First-principles data

hexagonal close-packed elemental sodium was studied in EAM (force field), where its total energy with respect to the body-centered cubic phase equals -3.23 meV/atom.

Rb (elemental rubidium) (Fm3̄m, #225) was studied in DFT (PBE) (remark: doubtful: it includes the strain energy of another functional's geometry), where its total energy with respect to the body-centered cubic phase equals -3.39 meV/atom.

hcp K (P63/mmc) was studied in r2SCAN meta-GGA (remark: doubtful), where its total energy with respect to the body-centered cubic phase equals -5.96 meV/atom.

Within MEAM (force field), 9R elemental lithium is found to have a total energy with respect to the body-centered cubic phase of 0.00 meV/atom.